a single Al adatom at an W-substituted A-type step of Al(111), with every second edge atom replaced by W was studied in transition-state theory on r2SCAN+rVV10 with PBEsol's prefactor (remark: this method missed its lab check on barriers; the search for paths was incomplete; the adatom is metastable, as it's lower once it enters or rearranges the surface; probably depends on the cell's size; the slab's magnetism may be an artefact; the added element's arrangement is assumed; only a scale, as the barrier is under 3 kT), where its Γ_hop per path for step descent at 25 °C equals 3.3e+12 s⁻¹, its Γ_hop per path for step descent at 100 °C equals 3.3e+12 s⁻¹, its Γ_hop per path for step descent at 250 °C equals 3.3e+12 s⁻¹ and its Γ_hop per path for step descent at 400 °C equals 3.3e+12 s⁻¹.
C on O's site in rutile SnO2 in P42/mnm (net spin 0 μB at charge +4 and 1 μB at charge +3, in a metastable form at charge +3) was studied in r²SCAN (remark: it has rearranged away from the named sites; one charge is never the lowest (negative U); the same atoms are lower as another defect; such values missed their lab check), where its lattice relaxation energy in charge state +4, starting from the relaxed structure of charge state +3 equals 0.71 eV, its Huang–Rhys S of the final charge state +4 after a vertical transition at the geometry of charge state +3 equals 22, its effective phonon energy at charge +4, +4/+3 configuration coordinate equals 23 meV, its effective phonon energy at charge +3, +4/+3 configuration coordinate equals 15 meV and its luminescence band width at 0 K for capture of a hole by the defect with charge +3 equals 0.46 eV.
Within r2SCAN ΔSCF on r2SCAN+rVV10 geometries, a C atom (bonded to 3 H and B, and to Al of the surface) of intact adsorbed BMe3 on pristine (0001) facet of α-phase Al₂O₃ (areal coverage of 0.73 per square nanometer) (remark: not checked against measurements) is found to have a core-level C 1s binding-energy shift (relative to C bonded to 3 H and B in gaseous BMe3) of -0.17 eV, an initial-state part of the C 1s shift (relative to C bonded to 3 H and B in gaseous BMe3) of 1.11 eV and a final-state (screening) part of the C 1s shift (relative to C bonded to 3 H and B in gaseous BMe3) of -1.28 eV.
Within r²SCAN, interstitial O in amorphous In-Ga oxide (In:Ga = 1:1) (charge -2, as an oxide ion, with O bonded to Ga at 1.91 Å, In at 2.06 Å, In at 2.07 Å) (remark: a learned potential made the glass) is found to have a highest harmonic vibrational frequency of the defect atoms (host fixed) of 622 cm-1 and a net atomic charge of that O from Bader analysis of -1.30 e.
An O atom (bonded to Ru, and to Ti of the surface; one of 2 alike) of intact adsorbed RuO4 on chlorinated rutile TiO2(110), with 2.6 terminal Cl and 2.6 bridging Cl per nm² (areal coverage of 0.87 per square nanometer) was studied in HSE06 ΔSCF on r2SCAN+rVV10 geometries (remark: not checked against measurements; less sure, as electrons probably drifted into a level that the hole pulls down), where its O 1s BE shift (reference: O attached to Ru in RuO₄ vapor) equals -1.01 eV.
rutile-structured TiO₂ with Ti-site co-substitution of 3 V and 1 Li per 16-f.u. supercell (lowest-energy configuration found, relaxed to zero stress, space group P1, parent rutile axes with a ≤ b) was studied in r2SCAN+rVV10 (remark: not checked against measurements; functionals disagree on whether it's polar; the cell is polar, so this may be a frozen ferroelectric's response; undoped rutile TiO2 comes out much too soft; includes local shifts around the defects), where its ionic polarization calculated from formal charges equals 17.3 μC/cm².
Within r²SCAN, C interstitial defect in the vicinity of the nitrided SiO₂/4H-SiC{0001} polar-face interface (0.6 Å into the amorphous SiO2 from interface 2, the C face, (000-1), of 4H-SiC against nitrided SiO2, bonded to 1 C + 3 Si at charge +2, bonded to 1 C + 2 Si at charge -4) (remark: one site in one model; includes a wider rearrangement of the stack; its rebonding leaves an atom further out short of a bond; the defect moves or rebonds away from this site; the same calculation in HSE06 missed its lab check) is found to have a disproportionation energy U_eff for 2 D^q → D^(q+1) + D^(q−1), q = -1 of 0.33 eV.
Within HSE06//r2SCAN+rVV10, the removal of one surface atom as GeBr2(g) on H-terminated Ge(110) (one H per top Ge atom) with 8.8 H per nm² replaced by Br (simulation cell with a 1.36 nm² cross-section parallel to the surface) (remark: not checked against measurements; a rebuilt layer, which a real surface needn't reach; an upper bound) is found to have an energy cost of removal at the easiest site found, with any ligands abstracted from the surface of 2.13 eV.